Relaxed structures from a DFT study of gaseous NbCl4(NEtMe); name: tetrachloro(ethylmethylamido)niobium

They can include metastable forms and fragments. An ion may have rearranged or come apart. Learned potentials proposed many of the starting structures.

The neutral form of NbCl4(NEtMe) (3 C, 4 Cl, 8 H, 1 N and 1 Nb atoms, singlet), relaxed in ωB97X-D3(BJ):
17
pbc="F F F"
Nb -0.193 0.148 1.96
Cl -0.152 2.437 2.442
Cl -2.418 0.134 2.532
Cl 1.773 -0.03 3.129
Cl -0.305 -2.19 1.891
C -0.263 -1.308 -1.686
C -0.863 -0.176 -0.86
N 0.09 0.373 0.117
C 1.197 1.165 -0.407
H 0.094 -2.113 -1.027
H 0.575 -0.962 -2.309
H -1.031 -1.722 -2.356
H -1.204 0.658 -1.498
H -1.745 -0.539 -0.312
H 1.875 1.458 0.405
H 0.801 2.082 -0.876
H 1.768 0.584 -1.146

The cation of NbCl4(NEtMe) (3 C, 4 Cl, 8 H, 1 N and 1 Nb atoms, charge +1, doublet), relaxed in ωB97X-D3(BJ):
17
pbc="F F F"
Nb 1.651 -0.555 -0.651
Cl 2.355 -1.878 -2.27
Cl 3.393 0.291 0.409
Cl 1.188 1.268 -1.943
Cl 1.144 -2.182 0.867
C 0.083 1.284 1.571
C -0.981 0.614 0.717
N -0.431 -0.246 -0.307
C -1.349 -0.953 -1.169
H 0.689 0.545 2.117
H -0.4 1.924 2.324
H 0.736 1.935 0.969
H -1.666 -0.006 1.327
H -1.618 1.358 0.202
H -0.811 -1.558 -1.912
H -1.988 -1.614 -0.558
H -1.995 -0.227 -1.691

The anion of NbCl4(NEtMe) (3 C, 4 Cl, 8 H, 1 N and 1 Nb atoms, charge -1, doublet), relaxed in ωB97X-D3(BJ):
17
pbc="F F F"
Nb -0.151 0.089 2.038
Cl 1.069 2.059 2.764
Cl -2.156 1.228 2.611
Cl 1.661 -1.265 2.762
Cl -1.44 -1.953 1.746
C -0.438 -1.256 -1.646
C -0.858 -0.01 -0.867
N 0.114 0.397 0.148
C 1.279 1.063 -0.413
H -0.305 -2.097 -0.95
H 0.505 -1.1 -2.194
H -1.214 -1.53 -2.38
H -1.017 0.842 -1.558
H -1.819 -0.201 -0.37
H 1.988 1.321 0.382
H 0.985 1.998 -0.93
H 1.796 0.414 -1.143

The neutral form of NbCl3(NEtMe) (3 C, 3 Cl, 8 H, 1 N and 1 Nb atoms, doublet), relaxed in ωB97X-D3(BJ):
16
pbc="F F F"
Nb -0.89 1.472 0.707
Cl -2.153 2.447 -0.957
Cl -1.854 0.867 2.713
Cl 0.723 3.006 1.236
C 2.078 0.027 -0.158
C 0.863 -0.841 -0.437
N -0.388 -0.201 -0.054
C -1.583 -1.003 -0.3
H 2.031 0.975 -0.715
H 2.163 0.266 0.913
H 2.994 -0.502 -0.464
H 0.809 -1.091 -1.513
H 0.943 -1.799 0.109
H -1.554 -1.941 0.28
H -1.693 -1.228 -1.374
H -2.49 -0.454 0.013

The cation of NbCl3(NEtMe) (3 C, 3 Cl, 8 H, 1 N and 1 Nb atoms, charge +1, singlet), relaxed in ωB97X-D3(BJ):
16
pbc="F F F"
Nb 0.062 1.546 -1.344
Cl -0.425 3.428 -0.252
Cl -1.029 1.436 -3.258
Cl 2.263 1.368 -1.651
C 1.196 -1.003 1.186
C 0.285 0.195 0.97
N -0.489 0.12 -0.295
C -1.468 -0.958 -0.438
H 1.792 -0.847 2.097
H 1.886 -1.134 0.339
H 0.617 -1.928 1.322
H 0.894 1.125 0.948
H -0.439 0.342 1.789
H -2.033 -0.828 -1.369
H -0.952 -1.929 -0.463
H -2.16 -0.932 0.417

The anion of NbCl3(NEtMe) (3 C, 3 Cl, 8 H, 1 N and 1 Nb atoms, charge -1, triplet), relaxed in ωB97X-D3(BJ):
16
pbc="F F F"
Nb 1.622 -0.501 -0.576
Cl 3.199 0.085 1.153
Cl 2.064 -2.857 -0.898
Cl 1.868 0.372 -2.812
C 0.012 1.926 0.148
C -0.932 0.744 0.359
N -0.27 -0.508 0.054
C -1.123 -1.659 0.25
H -0.487 2.884 0.365
H 0.891 1.852 0.812
H 0.362 1.969 -0.899
H -1.298 0.746 1.409
H -1.833 0.872 -0.281
H -2.027 -1.614 -0.394
H -0.574 -2.579 0.008
H -1.475 -1.732 1.301
